DFT results

formula & system & theory & remark & bond dissociation energy at 0 K [eV] \\
\hline
unimolecular decomposition of CoH(CO)3(g) to Co(CO)3(g) and H(g) & - & CCSD(T)//ωB97X-D3(BJ) & not checked against measurements; some of this molecule's thresholds have a large triples correction; spin-contaminated & 2.66 \\
gas-phase dissociation SH(NEtMe) → S(NEtMe) + H & - & B2GP-PLYP-D3(BJ)//ωB97X-D3(BJ) & not checked against measurements & 2.79 \\
the gas-phase dissociation AsH(iPr) → As(iPr) + H & - & ωB97M-V//ωB97X-D3(BJ) & not checked against measurements & 2.93 \\
the gas-phase dissociation AsH2Br → AsH2 + Br & - & B2GP-PLYP-D3(BJ)//ωB97X-D3(BJ) & not checked against measurements & 2.56 \\
the gas-phase dissociation ZnHPh → ZnH + Ph & - & PBE0-D3(BJ)//ωB97X-D3(BJ) & not checked against measurements & 3.36 \\
gas-phase dissociation GaMe2(NHMe) → GaMe2 + NHMe & - & PBE0-D3(BJ)//ωB97X-D3(BJ) & not checked against measurements & 3.52 \\
the gas-phase dissociation SiHFI2 → SiHI2 + F & - & PBE0-D3(BJ)//ωB97X-D3(BJ) & not checked against measurements & 6.04 \\
unimolecular decomposition of HfCl2(NH2)2(g) to HfCl(NH2)2(g) and Cl(g) & - & CCSD(T)//ωB97X-D3(BJ) & not checked against measurements & 5.34 \\
the gas-phase dissociation WO(OH)2 → WO(OH) + OH & - & PBE0-D3(BJ)//ωB97X-D3(BJ) & not checked against measurements & 5.08 \\
the gas-phase dissociation TaMeCl2 → TaCl2 + CH3 & - & B2GP-PLYP-D3(BJ)//ωB97X-D3(BJ) & not checked against measurements; a ground state's spin is unsure & 3.02 \\
unimolecular decomposition of SnBrI2(g) to SnBrI(g) and I(g) & - & r2SCAN-D4//ωB97X-D3(BJ) & not checked against measurements & 1.11 \\
the gas-phase dissociation AlMe2(NCO) → AlMe(NCO) + CH3 & - & PBE0-D3(BJ)//ωB97X-D3(BJ) & not checked against measurements & 3.43 \\
gas-phase dissociation Hacnac → CH3C(O)CHC(CH3)NH + CH3 & parent molecule: 4-methylamino-3-penten-2-one & ωB97M-V//ωB97X-D3(BJ) & not checked against measurements & 3.37 \\
gas-phase dissociation CoCp(CO)(NH3) → CoCp(CO) + NH3 & - & ωB97M-V//ωB97X-D3(BJ) & not checked against measurements; the double hybrid and the other functionals disagree; a ground state's spin is unsure & 0.53 \\
unimolecular decomposition of SnH(OH)2(g) to Sn(OH)2(g) and H(g) & - & CCSD(T)//ωB97X-D3(BJ) & not checked against measurements & 0.87 \\
the gas-phase dissociation InH2(NHMe) → InH2 + NHMe & - & ωB97M-V//ωB97X-D3(BJ) & not checked against measurements & 2.96 \\
unimolecular decomposition of CFClI(g) to CFI(g) and Cl(g) & - & r2SCAN-D4//ωB97X-D3(BJ) & not checked against measurements & 2.93 \\
gas-phase dissociation NbMe5 → NbMe4 + CH3 & - & B2GP-PLYP-D3(BJ)//ωB97X-D3(BJ) & not checked against measurements & 1.95 \\
gas-phase dissociation TaCl4(OEt) → TaCl4 + OEt & - & PBE0-D3(BJ)//ωB97X-D3(BJ) & not checked against measurements; a structure keeps a stray imaginary mode & 3.94 \\
unimolecular decomposition of NbH4(g) to NbH3(g) and H(g) & - & B2GP-PLYP-D3(BJ)//ωB97X-D3(BJ) & not checked against measurements; a structure keeps a stray imaginary mode & 2.70 \\
vapor-phase CF2=CH splitting into neutral C2HF and F fragments & parent molecule: 2,2-difluorovinyl radical & ωB97M-V//ωB97X-D3(BJ) & not checked against measurements & 2.73 \\
unimolecular decomposition of MoF2Cl4(g) to MoFCl4(g) and F(g) & - & ωB97M-V//ωB97X-D3(BJ) & not checked against measurements & 2.64 \\
unimolecular decomposition of CH2FCHF2(g) to CHF2CHF(g) and H(g) & parent molecule: 1,1,2-trifluoroethane & ωB97M-V//ωB97X-D3(BJ) & not checked against measurements & 4.27 \\
gas-phase dissociation GeMe3(NHMe) → GeMe3 + NHMe & - & r2SCAN-D4//ωB97X-D3(BJ) & not checked against measurements & 3.21 \\